crystal  space group  case  functional  remark  bulk modulus B [GPa]
Ti6Ge2Pt  P-62m  -  r2SCAN  -  145
Hf2TaVCr8  P-4m2  -  MACE-MPA-0 (machine-learned potential)  -  178
yttrium oxide Y5O  R-3m  -  PBEsol  -  56
W4Nb3ReSn4 intermetallic  Amm2  -  PET-OMat-S (machine-learned potential)  -  124
Zr6AuBi2  P-62m  -  PBEsol  -  118
Al4GeSb2Se  I-42m  lattice parameters set to Ga4GeSb2Se values  r2SCAN  -  60
CaScSeS  R3m  -  SevenNet-0 (machine-learned potential)  -  66
Ru2Pt7  P-31m  -  HSE06  -  292
TaWNb2Si4Sb4  I4mm  -  PBEsol  -  152
Sr4AuCd3 intermetallic  Pmm2  -  PBEsol  doubtful: it relaxed to a cell whose proportions differ from the given one's by over 8%  28
Hf6ZnBi2 intermetallic  P-62m  -  HSE06  -  115
K4Na2AsBi  P-6m2  -  r2SCAN  -  16
lithium niobium oxide Li3NbO4  I-42m  lattice parameters set to Li3VO4 values  PBEsol  -  87
MgInSnPb intermetallic  P4mm  -  SevenNet-l3i5 (machine-learned potential)  doubtful: it relaxed to a cell whose proportions differ from the given one's by over 8%  39
MnFe4Co2Ni intermetallic  I4/mmm  -  MACE-MPA-0 (machine-learned potential)  -  168
YSbS  Pmmn  on the lattice of YAsS  PBEsol  -  141
Nb15Al intermetallic  Pm-3m  -  MACE-MPA-0 (machine-learned potential)  -  164
RhCo3Ni2Ga6 intermetallic  I4/mmm  lattice parameters set to RhCo3Ni2Al6 values  MACE-MPA-0 (machine-learned potential)  -  202
SrAu3Ni2 intermetallic  P6/mmm  -  SevenNet-0 (machine-learned potential)  -  127
Ti6NiBi2  P-62m  -  PET-OMat-S (machine-learned potential)  -  104
LiAgScAlS4  I-4  lattice parameters set to LiAgAlGaS4 values  PET-OMat-S (machine-learned potential)  -  60
TaRh3Co3Al intermetallic  Amm2  -  PBEsol  -  255
V2Cu intermetallic  Fmmm  -  WC  -  185
Ag2MnGeSe4  I-42m  -  PBEsol  -  57